CH₂C(O)CHCCHC on the (111) surface of rhodium | rev-vdW-DF2 | Bader charge on the adsorbate (net): -0.91 e | ΔΦ (after minus before adsorption) at one adsorbate per 1.01 nm²: -0.52 eV | highest harmonic vibrational frequency of the adsorbate: 3069 cm⁻¹
reaction CH3NH2* → CH3* + NH2* on Si/Ti-terminated C54-TiSi2(131) (axes a < b < c) | RPBE//rev-vdW-DF2 (remark: not checked against measurements) | surface reaction energy ΔE, each adsorbate in its own cell: -0.17 eV
bare Co(0001) surface, surface Co atom (bonded to 9 Co, and to C of the adsorbate; level with the adsorbate-free surface's top heavy atom; one of 5 alike) beside reacted Pt(MeCp)Me3 (split into C7H10Pt (on Co) and 2 × CH3 (on Co)), areal coverage of 1.19 per square nanometer | RPBE ΔSCF on r2SCAN+rVV10 geometries (remark: its lab check passed, but had no case like this; its calibration, in a metal, may not carry over; other products may be lower; about the mean of a spin-split line) | Co 2p3/2 core-level binding energy (CLBE, Fermi-level reference, aligned to one measured peak): 778.16 eV
Au (gold) [Fm3̄m, #225], off-center N on the Au site | RPBE (remark: not checked against measurements) | relative formation energy of N (most stable site = 0): 0.28 eV
HfZrO₄ (HZO) [Pc, #7], oxygen–hafnium divacancy (V(O)–V(Hf)), polar orthorhombic phase, Hf and Zr in alternate (001) planes, charge -3, spin 1/2, on the O site with 2 Hf and 1 Zr at a mean 2.11 Å, about C1 symmetry, nucleus: O with 2 Hf at 2.05 to 2.25 Å and 2 Zr at 2.15 to 2.27 Å, 5.44 Å from the atom with the most spin | DD-PBE0 on HSE06 geometries | ¹⁷O A_iso: -11.9 MHz | ¹⁷O dipolar hyperfine coupling T (A∥ = a_iso + 2T): -1.52 MHz | electric quadrupole interaction constant eQV_zz/h of O-17: -1.11 MHz | spin density integrated over the atom's Voronoi cell: 0.011 electrons
a-In–Ga–Zn–O with cation ratio In:Ga:Zn = 1:1:2, Ga atom (bonded to 6 O; 3.73 Å from the defect) at an O vacancy holding one H (charge +1; as H on metal; the missing O was bonded to 1 In, 1 Ga and 2 Zn; nearest metals Zn at 1.9 Å, Zn at 1.9 Å, In at 2.3 Å, Ga at 2.9 Å and Ga at 3.6 Å) | LAK on r2SCAN geometries (remark: such values missed their lab check; a learned potential made the glass) | ⁷¹Ga QCC (C_Q): 14.3 MHz
amorphous sp²-bonded BN, one He atom, at one cell's bottleneck, in a ring of 8 B and 8 N atoms, centred 2.03 Å from the nearest atom of the undisturbed glass, closest contact He to B 2.17 Å | r2SCAN on r2SCAN+rVV10 geometries (remark: not checked against measurements; the glass is a bond-switching model) | overall permeation barrier along the optimal minimum-energy path (MEP) through the glass, referenced to the isolated gas species: 0.44 eV | activation energy for diffusion, from the most stable site to the top of the easiest path through the glass: 0.41 eV
reaction NO* → N* + O* on N-terminated ε-TaN(10-11) | harmonic transition-state theory on optB88-vdW//rev-vdW-DF2 (remark: the same calculation in rev-vdW-DF2 missed its lab check on barriers) | log10 of the forward rate coefficient in s⁻¹ at 200 °C: 10.7 | log10 of the forward rate coefficient in s⁻¹ at 300 °C: 11.2 | log10 of the forward rate coefficient in s⁻¹ at 400 °C: 11.5 | log10 of the backward rate constant in site⁻¹ s⁻¹ at 300 °C and unit coverages: -14.6
zinc-blende gallium phosphide, Nᵢ migration, path: the lowest for long-range travel, charge -1 | DFT (r2SCAN) (remark: a rival form or path lies close; not checked against measurements) | Em(ΔV/V0 = -1.5%, hydrostatic strain): 1.917 eV | Em(ΔV/V0 = +1.5%, hydrostatic strain): 1.907 eV | migration energy at -2% biaxial strain in the (001) plane for the most favorable orientation: 2.115 eV | migration energy at +2% biaxial strain in the (001) plane for the most favorable orientation: 1.966 eV | lowest migration barrier over all orientations with uniaxial stress along [110] giving -1% strain: 1.932 eV | lowest migration barrier over all orientations with uniaxial stress along [110] giving +1% strain: 1.921 eV
6-atom gold cluster on the (111) surface of platinum, non-reacted adsorption configuration | r2SCAN+rVV10 (remark: this method missed its lab check; a larger cell may hold a lower, longer shape; the program warned about an electronic state) | energy of the heaped or upright form less the flat-lying form: 0.41 eV
CoSi₂ (cobalt disilicide) [Fm3̄m, #225], Na diffusion by exchange with a vacancy, substitutional on the Si site, paired with V_Si | RPBE on r2SCAN geometries (remark: not checked against measurements; activation energies built on it missed their lab check) | migration energy for three-dimensional diffusion: 2.48 eV | energy of the highest solute–vacancy exchange transition state above the lowest-energy solute–vacancy pair: 2.53 eV
methylated a-SiO₂ slab modeling SiOCH, bearing 2.8 Si-CH₃ groups and 1.4 OH groups per nm², reaction OH* + phenol → OPh* + H2O, 1.45 nm² supercell, gas pressure 10 Pa | transition-state theory on optB88-vdW//r2SCAN+rVV10 (remark: r2SCAN+rVV10 missed its lab check on sticking probabilities; one patch of a glass that a learned potential made; the slab may have a lower form; with estimated vibrations) | Arrhenius activation energy for reaction from the adsorbed state (250 °C): 1.42 eV | log10[k(250 °C)/s⁻¹] for the adsorbed precursor state reacting: -1.9 | log10(k_rev/s⁻¹) at 250 °C: 1.5 | log10 of the reaction probability per impingement at T = 250 °C: -10.6
gaseous n-C3F7I, name: heptafluoro-1-iodopropane | ωB97M-V//ωB97X-D3(BJ) (remark: not checked against measurements) | electron affinity (vertical): 0.10 eV | adiabatic electron affinity (AEA): 1.45 eV | anion VDE: 2.94 eV
surface reaction Ru(C₂H₅)Cl(CO)₃_ads + H_ads → RuCl(CO)₃_ads + C₂H₆_ads on Al-terminated RuAl(100) | harmonic transition-state theory on r2SCAN+rVV10//rev-vdW-DF2 (remark: the same calculation in rev-vdW-DF2 missed its lab check on barriers; a much lower path may exist) | log10(kf/s⁻¹) at 200 °C, per site at unit coverages: -4.7 | log10(kf/s⁻¹) at 300 °C, per site at unit coverages: -1.6 | log10(kf/s⁻¹) at 400 °C, per site at unit coverages: 0.5 | log10 of the backward rate constant in site⁻¹ s⁻¹ at 300 °C and unit coverages: -12.4
a shorted capacitor of polar (Pca21) ZrO2 (001) between Re(0001) electrodes, 8 cation planes thick, hcp Re strained to fit the film, abrupt single-domain model, polarization counted from cubic fluorite | PBEsol on r2SCAN+rVV10 geometries (remark: not checked against measurements; the electrode is strained by up to 6.0%) | out-of-plane electric field Ez inside the film (negative if antiparallel to P): 3.0 MV/cm
gas-phase reaction GaEtCl2 → GaEtCl + Cl | a collision-limit estimate on CCSD(T)//PBE0-D3(BJ) (remark: not checked against measurements) | log10 of an upper bound on the high-pressure rate constant in s⁻¹ at 200 °C: -29.3 | log10 of an upper bound on the high-pressure rate constant in s⁻¹ at 300 °C: -21.1 | log10 of an upper bound on the high-pressure rate constant in s⁻¹ at 400 °C: -15.4
otherwise H-covered Si(110), reaction GaCl3(g) → GaCl2* + Cl* (dissociative adsorption) at two bonded surface atoms (bare Si and bare Si), 1.25 nm² cell | r2SCAN+rVV10 (remark: this method missed its lab check on barriers; no saddle was found) | activation energy from the start of the reaction path: 0.00 eV
zinc blende GaN with Nd on 16.7% of the cation sites, stress-free, one quasi-random Ga40Nd8N48 cell | HSE06 on r2SCAN+rVV10 geometries (remark: not checked against measurements; 4f levels left out) | valence band top measured from that of the wurtzite phase, using anion alignment: -0.05 eV | lowest unoccupied level relative to that of the wurtzite phase, aligned at the anions: -0.08 eV
beta-Ga2O3 [C2/m], Mg on Ga's site, in its lowest form at each charge | DD-r2SCAN (remark: not checked against measurements) | relaxation volume in charge state 0: 4.1 Å³
gaseous HMe-amd⁺, doublet, cation of: N,N'-dimethylacetamidine | ωB97X-D3(BJ) | E_ZPE: 3.864 eV
wurtzite indium nitride, Sn-for-In substitution (Sn(In)), +1 charge state, 1 × 10²⁰ defects per cm³, excluding scattering by free carriers, isotropic average | PBEsol (partly with r2SCAN force constants) + T-matrix and Boltzmann transport (remark: the same calculation in r2SCAN missed its lab check on dopants that give free carriers; the defect's scattering is probably a little low; the host's gap nearly or wholly closes in this functional) | κL (300 K, defect IFC perturbation only): 92.4 W/(m·K)
vapor-phase ligand metathesis of WOF₄ with AlH₃ giving WH(O)F₃ and AlH₂F | PW6B95-D3(BJ)//ωB97X-D3(BJ) (remark: not checked against measurements) | enthalpy change at 298 K from the separated reactants to the singlet activated complex of step 2 of 2: -97.4 kJ/mol
the aqueous reaction CH3C(O)OOH + SiHF(SiH3)2 → CH3COOH + SiHF(SiH3)(OSiH3), undissociated molecules at 1 mol/L in pure water, no explicit solvent | DLPNO-CCSD(T)/CBS//B3LYP-D4 plus ωB97M-V/SMD solvation (remark: checked against only a few measurements) | ΔG of reaction (25 °C): -537.8 kJ/mol
tellurium interstitial embedded in the layer of an unsupported 2H-MoTe₂ monolayer | hybrid DFT (HSE06) (remark: such values missed their lab check) | (2+/+) CTL above the VBM: -0.17 eV | (2+/+) CTL below the CBM: 1.74 eV | ε(+2/+1) − E_vac: -5.38 eV
a regular Ge-Ge bond near the interface of GeO2 on Ge(001), 1.1 Å into the Ge from interface 1, total charge 0, reaction: among the atoms of Ge-Ge + NH3, a step that breaks Ge-Ge, Ge-Ge, Ge-N and N-H and forms Ge-H, Ge-N and Ge-H | r2SCAN+rVV10 + transition-state theory with a kT/h prefactor (remark: one path at one site in one model; a more direct path may be much lower; not checked against measurements) | log10 of the ZPE-corrected forward rate constant in s⁻¹ at 125 °C: -23.8 | log10 of the ZPE-corrected forward rate constant in s⁻¹ at 400 °C: -8.6 | common logarithm of the zero-point-corrected back-reaction rate in s⁻¹ at 125 °C: 6.9 | common logarithm of the zero-point-corrected back-reaction rate in s⁻¹ at 400 °C: 9.6
*CH₃C(CH)CH₂ + *O → *CH₃C(CH)CH + *OH on Mo(321) | rev-vdW-DF2 | d(C–H) at the transition state for the bond being cleaved: 1.39 Å | transition-state H–O distance for the bond being formed: 1.27 Å | TS imaginary mode frequency with a frozen slab (absolute value): 1419 cm⁻¹ | q_Bader(ads) at the TS: -2.03 e | zero-point vibrational energy correction to the forward reaction barrier: -0.15 eV
Ru(0001)-p(2×2)-O (θ = 1/4, hcp sites), Cl atom (bonded to H, and to Ru of the surface; donating an H bond to O) of intact adsorbed HCl, areal coverage of 0.99 per square nanometer | r2SCAN+rVV10 (remark: at best metastable, as a reacted form is lower) | chlorine–hydrogen bond length: 1.32 Å | bond length between adsorbate Cl and surface Ru: 2.56 Å | r(H···O) as hydrogen-bond donor: 1.92 Å | height relative to the topmost heavy atom of the surface before adsorption: 1.4 Å
isolated neutral K–Tl atom pair, lowest electronic state found, head-on collision, vs. center-of-mass energy | scalar-relativistic LDA (remark: not checked against measurements; lacks spin-orbit coupling, which matters here) | minimum internuclear distance at a collision energy of 1 eV: 2.337 Å | minimum internuclear distance at a collision energy of 3 eV: 2.089 Å | minimum internuclear distance at a collision energy of 10 eV: 1.767 Å | minimum internuclear distance at a collision energy of 30 eV: 1.460 Å | minimum internuclear distance at a collision energy of 100 eV: 1.140 Å
2H-WS2 [P63/mmc], Ru on W's site | G₀W₀@r2SCAN + r2SCAN+rVV10 relaxation energies (remark: less sure for a partly filled d or f shell; not converged with the cell's size; not checked against measurements) | (+/0) CTL above the VBM: 0.49 eV
the asymmetric 46.8° grain boundary (1 -12 8)/(14 -3 2) (Σ19) in fcc Ir | LAK + Landauer transport (remark: the same calculation in r2SCAN missed its lab check) | specific resistance: 0.532 fΩ m² | mean electron reflectance: 51.7 % | conductance per area from the Landauer formula: 0.9705 ×10¹⁵ S/m²
hydroxylated α-Al₂O₃(0001) (15.3 bridging OH/nm²), Br atom (bonded to Zr; accepting 2 H bonds from O; one of 4 alike) of intact adsorbed ZrBr4, areal coverage of 0.73 per square nanometer | HSE06 ΔSCF on r2SCAN+rVV10 geometries (remark: its lab check passed, but had no case like this) | Br 3d5/2 binding energy (referenced to the vacuum level of the adsorbate-free surface, calibrated to one measured line): 72.36 eV
gaseous ZrCl(NH2)2, name: diamidochlorozirconium | ωB97X-D3(BJ) | E_ZPE: 1.354 eV | harmonic wavenumber of the lowest-frequency vibration: 74 cm⁻¹ | highest harmonic frequency ω_max: 3644 cm⁻¹